With DFT (r2SCAN), we obtain for Na on Li's site in ferroelectric LiTaO3 [R3c] a number of singly occupied orbitals in the +4 charge state of 0.0, a number of singly occupied orbitals in the +3 charge state of 1, a number of singly occupied orbitals in the +2 charge state of 0.0, a number of singly occupied orbitals in the +1 charge state of 1 and a number of singly occupied orbitals in the 0 charge state of 0.0.

Calculations on Rh_Ti in anatase TiO2 with DFT (r2SCAN) (remark: the spin is unsure) yield a number of singly occupied orbitals in the +3 charge state of 2, a number of singly occupied orbitals in the +2 charge state of 3, a number of singly occupied orbitals in the +1 charge state of 2, a number of singly occupied orbitals in the 0 charge state of 1, a number of singly occupied orbitals in the -1 charge state of 0.0 and a Rh site-projected magnetic moment inside the PAW augmentation sphere, defect charge +3 of 0.89 μ_B.

Calculations on Fe_i in 2H-MoS2 with r2SCAN+rVV10 (remark: a lower state may be missing) yield a number of singly occupied orbitals in the +2 charge state of 4, a number of singly occupied orbitals in the +1 charge state of 3, a number of singly occupied orbitals in the 0 charge state of 2, a number of singly occupied orbitals in the -1 charge state of 1, a number of singly occupied orbitals in the -2 charge state of 0.0 and a Fe site-projected magnetic moment inside the PAW augmentation sphere, defect charge +2 of 3.36 μ_B.

With DFT (r2SCAN), we obtain for Ta_i in monoclinic HfO2 (remark: the spin is unsure; a lower state may be missing) a number of singly occupied orbitals in the +5 charge state of 0.0, a number of singly occupied orbitals in the +4 charge state of 1, a number of singly occupied orbitals in the +2 charge state of 1, a number of singly occupied orbitals in the +1 charge state of 0.0, a number of singly occupied orbitals in the 0 charge state of 1 and a number of singly occupied orbitals in the -1 charge state of 0.0.

With DFT (r2SCAN), we obtain for Cr_Ga in GaN a number of singly occupied orbitals in the +3 charge state of 0.0, a number of singly occupied orbitals in the +2 charge state of 1, a number of singly occupied orbitals in the +1 charge state of 2, a number of singly occupied orbitals in the 0 charge state of 3, a Cr site-projected magnetic moment inside the PAW augmentation sphere, defect charge +2 of 1.06 μ_B and a Cr site-projected magnetic moment inside the PAW augmentation sphere, defect charge +1 of 1.84 μ_B.

With DFT (r2SCAN), we obtain for As_Pb in tetragonal TiPbO3 [P4mm] a number of singly occupied orbitals in the +1 charge state of 0.0 and a number of singly occupied orbitals in the 0 charge state of 1.

With DFT (r2SCAN), we obtain for Ta_i in cubic Y2O3 (remark: the spin is unsure; a lower state may be missing) a number of singly occupied orbitals in the -1 charge state of 0.0, a Ta site-projected magnetic moment inside the PAW augmentation sphere, defect charge +4 of 0.51 μ_B, a Ta site-projected magnetic moment inside the PAW augmentation sphere, defect charge +3 of 1.10 μ_B, a Ta site-projected magnetic moment inside the PAW augmentation sphere, defect charge +2 of 1.63 μ_B, a Ta site-projected magnetic moment inside the PAW augmentation sphere, defect charge +1 of 1.04 μ_B and a Ta site-projected magnetic moment inside the PAW augmentation sphere, defect charge 0 of 0.43 μ_B.

Calculations on As_F in rutile MgF2 [P4_2/mnm] with DFT (r2SCAN) (remark: the spin is unsure) yield a number of singly occupied orbitals in the +3 charge state of 1, a number of singly occupied orbitals in the +2 charge state of 0.0, a number of singly occupied orbitals in the +1 charge state of 1, a number of singly occupied orbitals in the 0 charge state of 2, a number of singly occupied orbitals in the -1 charge state of 1 and a number of singly occupied orbitals in the -2 charge state of 0.0.

Calculations on Sb_Si in FeSi-type RuSi with DFT (r2SCAN) yield a number of singly occupied orbitals in the +1 charge state of 0.0, a number of singly occupied orbitals in the 0 charge state of 1 and a Sb site-projected magnetic moment inside the PAW augmentation sphere, defect charge 0 of 0.00 μ_B.

With DFT (r2SCAN), we obtain for F_i in Si2CN4 [Aea2] (remark: the spin is unsure; a lower state may be missing) a number of singly occupied orbitals in the -1 charge state of 0.0.

With DFT (r2SCAN), we obtain for W_i in monoclinic ZrO2 (remark: the spin is unsure; a lower state may be missing) a number of singly occupied orbitals in the +6 charge state of 0.0, a number of singly occupied orbitals in the +5 charge state of 1, a number of singly occupied orbitals in the +4 charge state of 0.0, a number of singly occupied orbitals in the +3 charge state of 1, a number of singly occupied orbitals in the +2 charge state of 0.0 and a number of singly occupied orbitals in the +1 charge state of 1.

Calculations on H_i in B-Ta2O5 with DFT (r2SCAN) (remark: a lower state may be missing) yield a number of singly occupied orbitals in the +1 charge state of 0.0, a number of singly occupied orbitals in the 0 charge state of 1 and a number of singly occupied orbitals in the -1 charge state of 0.0.